Crystal; Space group; System; Theory; Remark; Result
AlH(CH₃)₂* dissociation to Al(CH₃)₂* and H* on the Al/Rh-terminated RhAl(110) surface at a preadsorbed CH₃ coverage of 7.9 nm⁻²; -; 1.01 nm² surface supercell; optB88-vdW//rev-vdW-DF2; "the same calculation in rev-vdW-DF2 missed its lab check on clean surfaces' barriers; the surface itself rearranges; the layer rearranges into a higher form than its reference, and a lower one may exist; any barrier to entering the layer is left out"; energy of the transition state relative to the gas-phase reactant -0.33 eV
cadmium telluride; -; point defect Zr(Cd), total magnetic moment 0 μB for q = +2 and 1 μB for q = +1; HISS; -; "mass-weighted displacement ΔQ between the charge states (+2/+1) 3.23 amu^½ Å; largest displacement of an atom between the charge states (+2/+1) 0.08 Å"
bixbyite indium(III) oxide; -; point defect Ir(In), In site with O coordination number 6 and average bond distance 2.18 Å, supercell moment 2 μB for charge +2, 1 μB for charge +1; DFT-HSE06; -; "mass-weighted displacement ΔQ between the charge states (+2/+1) 1.70 amu^½ Å; largest displacement of an atom between the charge states (+2/+1) 0.13 Å"
exchange reaction TaH₃(CH₃O)₂(g) + AlH₃(g) → TaH₄(CH₃O)(g) + AlH₂(CH₃O)(g); -; -; CCSD(T)//ωB97X-D3(BJ); "not checked against measurements; the saddle lies below the separated products; its basis overbinds saddles with such heavy atoms, so the barrier is probably too low"; activation enthalpy at 298 K (from separated reactants, singlet path) -80.7 kJ/mol
a single Pb adatom on TiN(111), with a full layer of O in the places of the next N; -; -; r²SCAN+rVV10; "this method missed its lab check on metal adatoms; an idealized termination"; adsorption energy from the free atom (negative if bound) -2.654 eV
zirconium diboride; P6/mmm, hexagonal; point defect Y(Zr); PBEsol on r²SCAN geometries; "not checked against measurements; may not be converged with the cell's size"; solution energy (against bulk Y and bulk Zr) 1.22 eV
W diffusion along the coincidence interface of Ir(111) with Ti-terminated TiN(111); -; matched at 16:13 surface cells, rotated by 13.9°, TiN strained by 0.8% and 0.8%; DFT-r2SCAN; "this method missed its lab check; an idealized interface; metastable, as the host can rebuild around the defect"; "migration barrier of the pair of substitutional W and a vacancy on Ir sites (along [-101]) 3.16 eV; migration barrier of the pair of substitutional W and a vacancy on Ir sites (along [1-21]) 3.16 eV"
reaction Rh(EtCp)(chd)* → Rh(chd)* + (EtCp)* on Rh(111) precovered with 10.2 H per nm²; -; 1.57 nm² cell, chd: 1,3-cyclohexadiene; harmonic transition-state theory on rev-vdW-DF2; "this method missed its lab check on clean surfaces' barriers; DFT didn't follow the whole path; the saddle is mainly another motion than the bond's breaking; may be too fast, as any rise to the separated fragments isn't counted"; "log10 of the forward rate constant in s⁻¹ (200 °C) 7.0; log10 of the forward rate constant in s⁻¹ (300 °C) 7.9; log10 of the forward rate constant in s⁻¹ (400 °C) 8.5"